gaseous CrO2F2⁺, doublet, cation of: difluorodioxochromium
functional: ωB97X-D3(BJ)
Hirshfeld charge on the Cr atom: 1.07 e
Hirshfeld charge on each O atom: 0.04 e
Hirshfeld charge on each F atom: -0.08 e
Hirshfeld spin population on the Cr atom: -0.55
Hirshfeld spin population on each O atom: 0.80
Hirshfeld spin population on each F atom: -0.03

rearranged model of OH-containing a-Al2O3 with HF adsorbed at an areal density of 3.6 nm⁻², removal of one surface atom as AlF3(g), 1.11 nm² cell
functional: RPBE//r²SCAN+rVV10
remark: not checked against measurements; a rebuilt layer, which a real surface needn't reach; an upper bound; one patch of a glass that a learned potential made
removal energy (at the easiest site found, with any ligands taken from the surface): 4.03 eV

Mo2N (space group I41/amd), Ni migration by the vacancy mechanism, on Mo's site, paired with a vacancy of Mo
functional: PBEsol on r²SCAN geometries
remark: not checked against measurements; the host's order may not be its lowest; the perfect host can distort, which makes this less sure; a lower path may be missing; activation energies built on it missed their lab check
migration barrier (along [100]): 2.59 eV
upper bound on the migration barrier (in all three dimensions): 2.59 eV
top of the highest hop in which the guest moves (above the lowest guest-vacancy pair): 0.69 eV

CaSi2 (space group R-3m, no. 166), stoichiometric crystal
functional: r²SCAN + transition-state theory with r²SCAN vibrations
remark: this method missed its lab check on diffusion in compounds; a lower path may exist
Arrhenius activation energy at 300 °C of the net-transport (not tracer) diffusivity of Ca (along c): 5.21 eV
log10 of the net-transport (not tracer) diffusivity of Ca in cm²/s at 100 °C (along c): -67.5
log10 of the net-transport (not tracer) diffusivity of Ca in cm²/s at 300 °C (along c): -42.9
log10 of the net-transport (not tracer) diffusivity of Ca in cm²/s at 400 °C (along c): -36.1
prefactor of the net-transport (not tracer) diffusivity of Ca (along c): 800 cm²/s
activation volume of the net-transport (not tracer) diffusivity of Ca (along c): 2.61 atomic volumes

amorphous HfO2 bearing 6.7 OH groups per square nanometer, I atom (bonded to Hf; accepting an H bond from O; one of 3 alike) of intact adsorbed HfI4, coverage 0.84 per nm²
functional: r²SCAN on r²SCAN+rVV10 geometries
remark: one small patch, and a learned potential made the glass
Bader charge of I (ground state): -0.61 e
Bader charge of I (with the core hole, counting its charge): 0.08 e
adsorbate's gain of Bader electrons with the core hole (which overstates the charge transfer): 0.15
range of the initial-state I 3d5/2 shifts over the like atoms (highest less lowest): 0.26 eV

gas-phase reaction e + IrO → O⁺ + Ir + 2e
functional: B2GP-PLYP-D3(BJ)//ωB97X-D3(BJ)
remark: not checked against measurements; includes a large, rough spin-orbit shift; a ground state's spin is unsure
thermochemical threshold energy at 0 K: 18.45 eV

amorphous Si3N4 with 4.3×10¹⁴ cm⁻² NH2 and 4.3×10¹⁴ cm⁻² NH, H2 adsorbed on a full inhibitor layer of hexafluoroacetylacetone (enol) (bound by Hhfac + NH2* → C5HO2F6* + NH3; 1.7 per nm²), 1.16 nm² cell, gas at 10 Pa
functional: transition-state theory on optB88-vdW//r²SCAN+rVV10
remark: r2SCAN+rVV10 missed its lab check on layers' densities and losses; one patch of a glass that a learned potential made; the slab has a lower form
log10 of the equilibrium fractional coverage by the intact molecule, ignoring reactions (250 °C): -6.8

gaseous GaCl2(NSi2H6)⁻, doublet, anion of: dichloro(disilylamido)gallium
functional: ωB97X-D3(BJ)
Hirshfeld charge on the Ga atom: 0.22 e
Hirshfeld charge on each Cl atom: -0.34 e
Hirshfeld charge on the disilylamido ligand: -0.54 e
Hirshfeld spin population on the Ga atom: 0.68
Hirshfeld spin population on each Cl atom: 0.10
Hirshfeld spin population on the disilylamido ligand: 0.12